{"compound": "Bi3Se2S2", "space_group": "C2/m", "method": "r2SCAN+rVV10", "crystal density [g/cm³]": 6.87, "energy above the convex hull of competing phases [meV per atom]": 134, "E_coh per atom [eV per atom]": 3.03, "N(EF) [per eV per atom]": 0.39}